Formula	Case	Method	Remark	Result
polar orthorhombic (Pca21) HfO2 with La on 6.25% of the cation sites and compensating vacancies on 1.56% of the O sites	(111) film at +1% biaxial strain, one quasi-random Hf30La2O63 cell, single domain, axis 1 the long one and 3 along the polarization as counted from fluorite	r²SCAN	not checked against measurements	piezoelectric modulus e33 -1.37 C/m²; piezoelectric modulus e31 -2.51 C/m²; piezoelectric modulus e32 -1.71 C/m²; piezoelectric modulus e15 -0.49 C/m²; piezoelectric modulus e24 0.53 C/m²
wurtzite ZnO with Mg on 66.7% of the cation sites	(0001) film at +1% biaxial strain, one quasi-random Mg32Zn16O48 cell, single domain	PBEsol	not checked against measurements	piezoelectric modulus e33 1.87 C/m²; piezoelectric modulus e31 -0.64 C/m²; piezoelectric modulus e15 -0.38 C/m²; e31,f -2.05 C/m²
polar Pca2₁ phase of ZrO₂ with 3.12 cat.% Y and 3.12 cat.% Ta	zero stress, single Zr₃₀YTaO₆₄ SQS, single domain, axis 1 ∥ long axis, axis 3 ∥ P (fluorite reference)	r²SCAN	not checked against measurements	piezoelectric modulus e33 -1.52 C/m²; piezoelectric modulus e31 -2.07 C/m²; piezoelectric modulus e32 -1.90 C/m²; piezoelectric modulus e15 -0.32 C/m²; piezoelectric modulus e24 0.75 C/m²
polar orthorhombic HfO₂ (space group 29) with a cation-site Ti fraction of 12.5%	(111) thin film under 0% epitaxial strain, equal biaxial, one Hf₂₈Ti₄O₆₄ SQS supercell, single-domain, Cartesian 1 along the longest lattice vector of the polar cell, 3 along +P with fluorite as the zero of polarization	LDA	not checked against measurements	piezoelectric modulus e33 -1.60 C/m²; piezoelectric modulus e31 -1.90 C/m²; piezoelectric modulus e32 -1.66 C/m²; piezoelectric modulus e15 -0.34 C/m²; piezoelectric modulus e24 0.81 C/m²
polar orthorhombic (Pca21) HfO2 with Zr on 50% of the cation sites, with the dopants filling adjacent cation planes in turn, normal to the polar phase's c axis	stress-free, Hf16Zr16O64 cell, single domain, axis 1 the long one and 3 along the polarization as counted from fluorite	LDA	not checked against measurements	piezoelectric modulus e33 -1.60 C/m²; piezoelectric modulus e31 -1.23 C/m²; piezoelectric modulus e32 -1.52 C/m²; piezoelectric modulus e15 -0.17 C/m²; piezoelectric modulus e24 0.75 C/m²
Sc-doped wurtzite AlN with Sc on 50% of cation sites	(0001) thin film under -3% biaxial strain, one quasirandom Al₂₄Sc₂₄N₄₈ supercell, monodomain state	r²SCAN	not checked against measurements	piezoelectric modulus e33 2.16 C/m²; piezoelectric modulus e31 -0.76 C/m²; piezoelectric modulus e15 -0.32 C/m²; e31,f -2.24 C/m²
wurtzite AlN co-doped with Zn (16.7% of cation sites) and Ti (16.7% of cation sites)	(0001) thin film under +1% biaxial strain, one quasirandom Al₃₂Zn₈Ti₈N₄₈ supercell, monodomain state	r²SCAN+rVV10	not checked against measurements	piezoelectric modulus e33 1.91 C/m²; piezoelectric modulus e31 -0.48 C/m²; piezoelectric modulus e15 -0.18 C/m²; e31,f -1.33 C/m²
polar orthorhombic (Pca21) Hf₀.₅Zr₀.₅O₂ with Ca on 3.12% of the cation sites and compensating vacancies on 1.56% of the O sites	(111) thin film under -2% epitaxial strain, equal biaxial, one Zr₁₆Hf₁₅CaO₆₃ SQS supercell, single-domain, Cartesian 1 along the longest lattice vector of the polar cell, 3 along +P with fluorite as the zero of polarization	PBEsol	not checked against measurements	piezoelectric modulus e33 -1.76 C/m²; piezoelectric modulus e31 -0.89 C/m²; piezoelectric modulus e32 -1.69 C/m²; piezoelectric modulus e15 -0.10 C/m²; piezoelectric modulus e24 0.73 C/m²
polar orthorhombic (Pca21) ZrO₂ with Al on 6.25% of the cation sites and compensating vacancies on 1.56% of the O sites	(001) thin film under -2% epitaxial strain, equal biaxial, one Zr₃₀Al₂O₆₃ SQS supercell, single-domain, Cartesian 1 along the longest lattice vector of the polar cell, 3 along +P with fluorite as the zero of polarization	r²SCAN	not checked against measurements; functionals disagree widely	piezoelectric modulus e33 -0.85 C/m²
wurtzite GaN co-doped with Mg (8.33% of cation sites) and Zr (8.33% of cation sites)	(0001) thin film under +2% biaxial strain, one quasirandom Ga₄₀Mg₄Zr₄N₄₈ supercell, monodomain state	PBEsol	not checked against measurements	piezoelectric modulus e33 1.58 C/m²; piezoelectric modulus e31 -0.31 C/m²; piezoelectric modulus e15 -0.19 C/m²; e31,f -0.86 C/m²
polar orthorhombic ZrO₂ (space group 29) with a cation-site Ce fraction of 12.5%	zero stress, single Zr₂₈Ce₄O₆₄ SQS, single domain, axis 1 ∥ long axis, axis 3 ∥ P (fluorite reference)	LDA	not checked against measurements	piezoelectric modulus e33 -1.90 C/m²; piezoelectric modulus e31 -0.81 C/m²; piezoelectric modulus e32 -1.53 C/m²; piezoelectric modulus e15 -0.06 C/m²; piezoelectric modulus e24 0.80 C/m²
wurtzite Al₀.₆₇Sc₀.₃₃N co-doped with Zn (4.17% of cation sites) and Si (4.17% of cation sites)	stress-free, Al₂₈Sc₁₆Si₂Zn₂N₄₈ SQS supercell, one configuration, monodomain	HSE06	not checked against measurements	piezoelectric modulus e33 2.47 C/m²; piezoelectric modulus e31 -0.70 C/m²; piezoelectric modulus e15 -0.25 C/m²; e31,f -2.27 C/m²
polar orthorhombic (Pca21) Hf₀.₅Zr₀.₅O₂ with Sr on 3.12% of the cation sites and compensating vacancies on 1.56% of the O sites	(001) thin film under +3% epitaxial strain, equal biaxial, one Zr₁₆Hf₁₅SrO₆₃ SQS supercell, single-domain, Cartesian 1 along the longest lattice vector of the polar cell, 3 along +P with fluorite as the zero of polarization	LDA	not checked against measurements	piezoelectric modulus e33 -2.42 C/m²; piezoelectric modulus e31 -2.99 C/m²; piezoelectric modulus e32 -2.14 C/m²; piezoelectric modulus e15 -0.62 C/m²; piezoelectric modulus e24 0.39 C/m²
polar orthorhombic (Pca21) Hf₀.₅Zr₀.₅O₂ with Pb on 6.25% of the cation sites and compensating vacancies on 3.12% of the O sites	zero stress, single Hf₁₅Zr₁₅Pb₂O₆₂ SQS, single domain, axis 1 ∥ long axis, axis 3 ∥ P (fluorite reference)	r²SCAN	not checked against measurements	piezoelectric modulus e33 -1.19 C/m²; piezoelectric modulus e31 -1.83 C/m²; piezoelectric modulus e32 -1.75 C/m²; piezoelectric modulus e15 -0.29 C/m²; piezoelectric modulus e24 0.61 C/m²
polar Pca2₁ phase of Hf₀.₅Zr₀.₅O₂ with 6.25 cat.% Lu and 6.25 cat.% Ta	zero stress, single Hf₁₄Zr₁₄Lu₂Ta₂O₆₄ SQS, single domain, axis 1 ∥ long axis, axis 3 ∥ P (fluorite reference)	r²SCAN	not checked against measurements	piezoelectric modulus e33 -1.36 C/m²; piezoelectric modulus e31 -1.98 C/m²; piezoelectric modulus e32 -1.63 C/m²; piezoelectric modulus e15 -0.31 C/m²; piezoelectric modulus e24 0.69 C/m²
polar orthorhombic (Pca21) HfO₂ with Yb on 6.25% of the cation sites and compensating vacancies on 1.56% of the O sites	zero stress, single Hf₃₀Yb₂O₆₃ SQS, single domain, axis 1 ∥ long axis, axis 3 ∥ P (fluorite reference)	PBEsol	not checked against measurements	piezoelectric modulus e33 -1.23 C/m²; piezoelectric modulus e31 -1.29 C/m²; piezoelectric modulus e32 -1.31 C/m²; piezoelectric modulus e15 -0.18 C/m²; piezoelectric modulus e24 0.65 C/m²